DFT results

CrMnO4 (space group Cmcm) | DFT (PBE) | formation enthalpy: -1.75 eV per atom
MoAlCl6 (space group P-1) | r2SCAN+rVV10 | maximum local magnetic moment: 1.65 μB | saturation magnetic polarisation Js: 0.00 T | energy gain of the FM state over the most stable alternative spin configuration: -210.6 meV per magnetic atom
Al2BiAs (space group I-42d) | r2SCAN+rVV10 | net magnetic moment μ: 0.00 μ_B/atom
Li2Cs2SiO4 (space group P-1) | r2SCAN meta-GGA | net magnetic moment μ: 0.00 μ_B/atom
AlCuNi4Mn2 (space group I4/mmm) | r2SCAN meta-GGA | D_calc: 7.68 g/cm3 | E_coh per atom: 4.37 eV per atom | density of states at the Fermi level: 0.241 per eV per atom
Au5CsTe3 (space group P2_1/m) | HSE06 hybrid DFT | calculated Eg: 0.99 eV
K3Be2P2F (space group I4/mmm) | r2SCAN+rVV10 | compression modulus: 40 GPa
CoK2O3 (space group C2/m) | r2SCAN+rVV10 | cell volume per atom: 17.2 Å^3/atom